Computed values

Compound & System & Method & Remark & Result \\
\hline
melt-quenched amorphous InGaZnO$_4$ (quench rate 3 K/ps) & Zn atom (with a share of the trapped electrons; neighbours O at 2.01, 2.07 and 2.07 Å; nearest metal Ga at 2.40 Å; 1.41 Å from the defect) at an O vacancy with one H 3.6 Å away (charge -1; as H on metal; the missing O was bonded to 2 In and 1 Zn; the metals nearest to the vacant site are Zn at 1.4 Å, Ga at 1.5 Å, In at 2.4 Å, Zn at 2.9 Å and Zn at 3.5 Å) & HSE06 on r²SCAN geometries & such values missed their lab check; a learned potential made the glass; metals trap two of the electrons, and in HSE06 such forms are almost never as stable as charge +1 & C_Q(⁶⁷Zn) -26.3 MHz; η$_Q$ 0.48 \\
non-crystalline Ga-Zn oxide of metal composition Ga:Zn = 1:1 & Zn atom (bonded to 4 O at 1.91 to 2.01 Å), non-defective cell, melt-quench realization 6 & r2SCAN meta-GGA & such values missed their lab check; a learned potential made the glass & C_Q(⁶⁷Zn) 18.7 MHz; η$_Q$ 0.26 \\
amorphous InGaZnO_x (In/Ga/Zn molar ratio 2/1/3) & Zn atom (bonded to 4 O; 3.26 Å from the defect) at interstitial H (charge +1; as a hydroxyl; nearest metals Zn at 2.4 Å, Ga at 2.4 Å, In at 2.4 Å, Zn at 2.6 Å and In at 2.7 Å) & HSE06 on r²SCAN geometries & such values missed their lab check; a learned potential made the glass; includes a lasting rearrangement of the glass & C_Q(⁶⁷Zn) 9.8 MHz \\
non-crystalline In-Zn oxide of metal composition In:Zn = 1:5 & Zn atom (bonded to 5 O at 1.94 to 2.49 Å), non-defective cell, melt-quench realization 3 & HSE06 on r²SCAN geometries & such values missed their lab check; a learned potential made the glass & C_Q(⁶⁷Zn) -22.1 MHz \\
amorphous InGaZnO_x (In/Ga/Zn molar ratio 1/3/6) & Zn atom (bonded to 4 O; 2.77 Å from the defect) at interstitial H (charge +1; as a hydroxyl; nearest metals Zn at 2.3 Å, Zn at 2.4 Å, Zn at 2.8 Å, Zn at 2.9 Å and In at 2.9 Å) & LAK on r²SCAN geometries & such values missed their lab check; a learned potential made the glass & C_Q(⁶⁷Zn) 20.2 MHz \\
amorphous In-Zn oxide (In:Zn = 1:2) & Zn atom (neighbours O at 1.93, 1.95 and 1.98 Å; H at 1.87 Å; nearest metal Zn at 2.91 Å; 1.87 Å from the defect) at interstitial H (charge -1; as H on metal; nearest metals Zn at 1.9 Å, In at 1.9 Å, Zn at 1.9 Å, Zn at 3.2 Å and Zn at 3.2 Å) & HSE06 on r²SCAN geometries & such values missed their lab check; a learned potential made the glass; usually not the lowest form at this charge; includes a lasting rearrangement of the glass & C_Q(⁶⁷Zn) 25.3 MHz; η$_Q$ 0.37 \\
non-crystalline Ga-Zn oxide of metal composition Ga:Zn = 1:2 & Zn atom (bonded to 4 O; 3.91 Å from the defect) at an O vacancy (charge 0; the missing O was bonded to 1 Ga and 3 Zn; nearest metals Zn at 1.4 Å, Ga at 1.7 Å, Zn at 1.9 Å, Zn at 2.4 Å and Zn at 3.4 Å) & r2SCAN meta-GGA & such values missed their lab check; a learned potential made the glass & C_Q(⁶⁷Zn) 23.0 MHz; η$_Q$ 0.22 \\
amorphous In-Ga-Zn oxide (In:Ga:Zn = 5:1:6) & Zn atom (bonded to 4 O; to 5 O without the defect; 2.46 Å from the defect) at an O vacancy (charge +2; the missing O was bonded to 2 In and 2 Zn; nearest metals In at 2.2 Å, Zn at 2.5 Å, Zn at 2.5 Å, Zn at 2.9 Å and Zn at 3.2 Å) & HSE06 on r²SCAN geometries & such values missed their lab check; a learned potential made the glass; includes a lasting rearrangement of the glass & C_Q(⁶⁷Zn) 19.1 MHz \\
non-crystalline Ga-Zn oxide of metal composition Ga:Zn = 1:5 & Zn atom (neighbours O at 1.91, 1.95 and 2.02 Å; H at 1.78 Å; nearest metal Zn at 2.95 Å; 1.78 Å from the defect) at an O vacancy holding two H (charge 0; as two H on metals; the missing O was bonded to 4 Zn; nearest metals Zn at 1.6 Å, Zn at 2.1 Å, Zn at 2.1 Å, Zn at 2.7 Å and Zn at 3.5 Å) & r2SCAN meta-GGA & such values missed their lab check; a learned potential made the glass; includes a lasting rearrangement of the glass & C_Q(⁶⁷Zn) -18.2 MHz; η$_Q$ 0.57 \\
amorphous In-Ga-Zn oxide (In:Ga:Zn = 1:1:4) & Zn atom (neighbours O at 1.94, 1.98 and 2.14 Å; H at 1.62 Å; nearest metal Zn at 2.93 Å; 1.62 Å from the defect) at an O vacancy holding one H (charge -1; as H on metal; the missing O was bonded to 1 Ga and 2 Zn; nearest metals Ga at 1.6 Å, Zn at 1.7 Å, Zn at 2.3 Å, Zn at 3.1 Å and Zn at 3.2 Å) & LAK on r²SCAN geometries & such values missed their lab check; a learned potential made the glass; metals trap two of the electrons, and in HSE06 such forms are almost never as stable as charge +1 & C_Q(⁶⁷Zn) 21.0 MHz; η$_Q$ 0.45 \\
amorphous In-Ga-Zn oxide (In:Ga:Zn = 1:4:1) & Zn atom (bonded to 5 O; 3.61 Å from the defect) at an O vacancy (charge 0; the missing O was bonded to 2 Ga and 1 Zn; nearest metals Ga at 1.5 Å, Ga at 1.6 Å, Zn at 2.2 Å, Zn at 3.6 Å and Zn at 3.6 Å) & r2SCAN meta-GGA & such values missed their lab check; a learned potential made the glass & C_Q(⁶⁷Zn) 22.1 MHz; η$_Q$ 0.34 \\
non-crystalline Ga-Zn oxide of metal composition Ga:Zn = 2:1 & Zn atom (bonded to 4 O; 3.89 Å from the defect) at interstitial H (charge -1; as H on metal; nearest metals Ga at 1.5 Å, Zn at 2.4 Å, Ga at 2.5 Å, Ga at 2.9 Å and Ga at 3.3 Å) & r2SCAN meta-GGA & such values missed their lab check; a learned potential made the glass; usually not the lowest form at this charge & C_Q(⁶⁷Zn) 23.3 MHz; η$_Q$ 0.50 \\
amorphous In-Ga-Zn oxide (In:Ga:Zn = 1:1:2) & Zn atom (bonded to 4 O; 3.02 Å from the defect) at interstitial H (charge -1; as a hydroxyl; nearest metals Ga at 2.3 Å, Zn at 2.5 Å, Ga at 2.5 Å, Ga at 2.8 Å and Zn at 3.0 Å) & LAK on r²SCAN geometries & such values missed their lab check; a learned potential made the glass; metals trap two of the electrons, and in HSE06 such forms are almost never as stable as charge +1; includes a lasting rearrangement of the glass; the sign means little, as η is near 1 & C_Q(⁶⁷Zn) -23.4 MHz \\
non-crystalline In-Zn oxide of metal composition In:Zn = 2:1 & Zn atom (bonded to 5 O; to 4 O without the defect; 3.44 Å from the defect) at an O vacancy holding one H (charge +1; as H on metal; the missing O was bonded to 3 In; nearest metals In at 1.7 Å, In at 2.0 Å, In at 3.3 Å, Zn at 3.5 Å and In at 3.6 Å) & r2SCAN meta-GGA & such values missed their lab check; a learned potential made the glass; includes a lasting rearrangement of the glass & C_Q(⁶⁷Zn) -16.7 MHz; η$_Q$ 0.65 \\